Simulation summary

With PBEsol ΔSCF on r2SCAN+rVV10 geometries, we obtain for a C atom (bonded to 3 H and Ga; one of 3 alike) of intact adsorbed GaMe3 on hydroxylated anatase TiO2(001) surface (4.7 terminal OH/nm²) (θ = 0.78 nm⁻²) (remark: not checked against measurements; the real surface's full reconstruction is left out) a ΔBE(C 1s) vs. C bonded to 3 H and Ga in GaMe3(g) of -1.06 eV.
With LAK on r2SCAN geometries, we obtain for an O atom (bonded to 3 In and 1 Zn; to 3 In without the defect; 3.53 Å from the defect) at an O vacancy (charge 0; the missing O was bonded to 2 In and 2 Zn; nearest metals Zn at 1.7 Å, In at 1.8 Å, In at 2.1 Å, Zn at 2.3 Å and Zn at 3.0 Å) in amorphous In-Zn oxide (In:Zn = 1:1) (remark: such values missed their lab check; a learned potential made the glass) a ¹⁷O quadrupole coupling C_Q (eQV_zz/h) of -1.66 MHz.
Calculations on an extra Sn atom in amorphous MoN (relaxed from the largest voids, mean over sites) with r2SCAN (remark: a learned potential made the glass) yield a net Bader charge on Sn in the relaxed resting position of 0.59 e, a volume assigned to tin at rest by Bader partitioning of the charge density of 18.5 Å3, a magnetic moment of Sn at rest of 0 μB and a shortest Sn–X distance (X = any atom), relaxed geometry of 2.19 Å.
With B3LYP-D4/C-PCM, we obtain for the intermediate in the aqueous cleavage of the Si-H bond of Si(OH)-H on an edge of a ten-atom cage cut from silicon and capped with H, as on a (100) face (a cluster model of silicon) by OH⁻ with N(CH3)4⁺ (3 further explicit waters, etchant at 1 mol/L, its parts already together, associative path; at this point: adduct) an interatomic distance r(Si-H) for the bond to the departing group of 1.500 Å.
Calculations on W substituted on the Co sublattice at the Si-terminated CoSi2(111) ‖ N-terminated WC-type TaN(0001) coincidence interface (1 solute per 0.86 nm², 7:12 surface unit cell match, twist angle 10.9°, TaN strain -2.2% and -2.2%) with RPBE (remark: the same calculation in r2SCAN missed its lab check; an idealized interface, with no sites tried inside the TaN; a lower structure may exist; the clean interface may be only metastable; the conductor would break within itself first; the fracture surfaces are metastable) yield a solute-induced change in the work of separation per solute atom in the Rice-Wang model, solute on the TaN side after fracture (negative = embrittling) of 0.87 eV.
With LAK on r2SCAN geometries, we obtain for an O atom (bonded to 3 Ga; 2.78 Å from the defect) at an O vacancy (charge 0; the missing O was bonded to 2 Ga; nearest metals Ga at 1.4 Å, Ga at 1.6 Å, Ga at 2.7 Å, Ga at 3.6 Å and Ga at 3.6 Å) in amorphous Ga2O3 (remark: such values missed their lab check; a learned potential made the glass) a ¹⁷O quadrupole coupling C_Q (eQV_zz/h) of 6.18 MHz.
Calculations on the wet-etch reaction in which aqueous OH⁻ breaks the Ge-Ge bond of germanium modeled as a Ge(OH)2F-GeH3 cluster (microsolvated by 3 extra waters, 1 mol/L etchant, associative route) with ωB97M-V/C-PCM//B3LYP-D4 (remark: this method missed its lab check) yield a Gibbs energy at 25 °C of the third reaction intermediate (bond broken, new group bonded to the center) minus that of the separated reactants of 34.9 kJ/mol, a fourth transition-state free energy with respect to infinitely separated reactants (hydrogen transfer, 25 °C) of 35.3 kJ/mol and a G_rel of the product complex (25 °C, reference: infinitely separated reactants) of -52.9 kJ/mol.
Calculations on the reaction O-H* + Si(NMe2)4 → O-Si(NMe2)3* + HNMe2 (first ligand exchange) on SiO2(101) (α-cristobalite, 4.9 single silanols/nm²) (lateral cell size 1.63 nm²) with HSE06-D3(BJ)//r2SCAN+rVV10 with a ωB97M-V cluster correction (remark: r2SCAN+rVV10 missed its lab check on barriers) yield a ΔE‡ relative to the adsorbed reactants of 0.84 eV, a TS energy relative to isolated reactants of -0.18 eV, a ΔE‡_rev (adsorbed products → TS) of 1.51 eV and an overall barrier height including desorption, max(Ej − Ei) over all states i and later states j of 0.84 eV.
Calculations on gaseous In(SiCl3)Cl2 (name: dichloro(trichlorosilyl)indium) with binary-encounter-Bethe (BEB) theory on G0W0 levels//ωB97X-D3(BJ) (remark: not checked against measurements) yield an electron energy at the ionization cross section maximum of 70 eV.
Calculations on the reaction Mo(NH3)Cp2* → Mo(NH2)Cp2* + H* on Mo/N-terminated β-Mo2N(001) with optB88-vdW//rev-vdW-DF2 (remark: the same calculation in rev-vdW-DF2 missed its lab check; an adsorbate's ring lies on the surface, and has nearly left its metal) yield an activation barrier relative to the adsorbed reactant of 0.78 eV.
With r2SCAN+rVV10, we obtain for a shorted MIM capacitor with a wurtzite Al0.86B0.14N(0001) dielectric and Ta(111) electrodes (8 cation planes thick, ordered alloy with zigzag chains of the rarer cation, bcc Ta strained to fit the film, single domain, at the interface that the polarization points toward) (remark: not checked against measurements; an electrode reconstructed; an interface reacted) a d_int (last cation plane of the film to first plane of the electrode) of 2.01 Å, a buckling of the first electrode layer of 0.04 Å, a QTAIM charge per unit area on the closer half of the electrode of -0.91 e/nm², a mean QTAIM charge of the outermost N atoms in the film of -2.37 e and a maximum N–cation rumpling at the film's termination (positive for N outward) of -0.24 Å.
Calculations on Te on O's site in wurtzite ZnO (space group P63mc) (net spin 0 μB at charge +4 and 1 μB at charge +3, in a metastable form at charge +3) with HSE06 (remark: the same atoms are lower as another defect; one charge is never the lowest (negative U); an unsure charge correction) yield a (4+/3+) transition level above the valence band of 0.47 eV and a (4+/3+) transition level below the conduction band of 2.07 eV.